- Cr_Mo in free-standing monolayer MoSi2N4: r²SCAN+rVV10 most stable charge with Fermi level in mid gap 0.00 e
- amorphous gallium-zinc oxide (1:1 Ga:Zn), Ga atom (neighbours O at 1.83, 1.83, 1.84 and 1.88 Å; nearest metal Zn at 2.95 Å; 4.49 Å from the defect) at an O vacancy (charge +1; the missing O was bonded to 2 Ga and 1 Zn; nearest metals Zn at 1.5 Å, Ga at 1.8 Å, Ga at 3.0 Å, Ga at 3.1 Å and Ga at 3.3 Å): HSE06 on r²SCAN geometries (remark: a learned potential made the glass; this form is never the stable one in HSE06) net s spin on the atom (in its PAW sphere) 0.003 electrons, net p spin on the atom (in its PAW sphere) 0.004 electrons, net d spin on the atom (in its PAW sphere) 0.002 electrons
- the gas-phase reaction Si(OMe)3(OtBu) → Si(OH)(OMe)3 + Me2C=CH2: CCSD(T)//PBE0-D3(BJ) (remark: not checked against measurements) reaction enthalpy at 298 K 60.5 kJ/mol
- reaction Ni(tmeda)Cl2* + SiCl3* → Ni(tmeda)Cl* + SiCl4* on Si-terminated NiSi2(111), tmeda: tetramethylethylenediamine: rev-vdW-DF2 (remark: this method missed its lab check; close to its periodic image, so may depend on the cell's size; the path may rise further; only an estimate, as no saddle converged) activation barrier from the separately adsorbed reactants 0.51 eV
- amorphous indium-zinc oxide (1:3 In:Zn), Zn atom (bonded to 4 O; 3.66 Å from the defect) at an O vacancy holding two H (charge +2; as one H on metal and a hydroxyl; the missing O was bonded to 1 In and 3 Zn; nearest metals Zn at 1.9 Å, Zn at 1.9 Å, In at 2.4 Å, Zn at 2.5 Å and Zn at 3.0 Å): r2SCAN meta-GGA (remark: such values missed their lab check; a learned potential made the glass) quadrupole coupling C_Q of ⁶⁷Zn 20.1 MHz, field-gradient asymmetry η 0.67
- Sn adatom on free-standing monolayer SnS (puckered): r²SCAN+rVV10 with spin–orbit coupling (remark: such values missed their lab check) transition level above valence band (+2/+1) 0.54 eV, transition level below conduction band (+2/+1) 1.25 eV, transition level relative to the vacuum level (+2/+1) -4.42 eV, transition level above valence band (+1/0) 0.84 eV, transition level below conduction band (+1/0) 0.94 eV, transition level relative to the vacuum level (+1/0) -4.12 eV
- bare NiAl(110), F atom (bonded to C; one of 3 alike) of intact adsorbed CF3COOH, coverage 1.08 per nm²: PBEsol ΔSCF on r²SCAN+rVV10 geometries (remark: not checked against measurements) core-level F 1s binding-energy shift (relative to F bonded to C in gaseous CF3COOH, after adding the adsorbate-free surface's work function) -2.25 eV
- adsorbed WOCl on W(110): r²SCAN+rVV10//rev-vdW-DF2 (remark: the same calculation in rev-vdW-DF2 missed its lab check on binding energies) harmonic free energy of adsorption at 10 Pa (200 °C) -5.25 eV, harmonic free energy of adsorption at 10 Pa (300 °C) -4.95 eV, harmonic free energy of adsorption at 10 Pa (400 °C) -4.65 eV
- Ge(SiH3)2⁺ + SiH3 + 2e⁻ channel in electron ionization of gas-phase Ge(SiH3)3: B2GP-PLYP-D3(BJ)//ωB97X-D3(BJ) (remark: not checked against measurements) thermochemical threshold energy at 0 K 10.11 eV
- silicon [Fd-3m], ordered alloy with As substituting for 1 of 32 Si atoms, charge-neutral Si31As cell with I-43m symmetry, under [111] uniaxial tensile stress, remaining stresses zero: RPBE (remark: not checked against measurements; earlier instabilities weren't tested) ideal tensile strength (first peak of the true stress) 16.1 GPa, engineering tensile strain at the peak stress 17.5 %, change in the ideal tensile strength from the pure host's -12.1 %
- diamond-cubic germanium [Fd-3m], substitutional gold dopant (AuGe), net magnetization 1 μB (q = 0), 0 μB (q = -1): r2SCAN meta-GGA (remark: the spin is unsure; depends on the cell's size; such barriers missed their lab check, and real ones can be far lower) Marcus capture barrier (electron capture at charge 0) 0.30 eV, Marcus capture barrier (hole capture at charge -1) 0.16 eV
- CH3N(CH)CHCHNCH3/CoSi(100) with mixed Co/Si termination: rev-vdW-DF2 (remark: this method missed its lab check) formation energy (against CH4(g), NH3(g) and H2(g)) 4.82 eV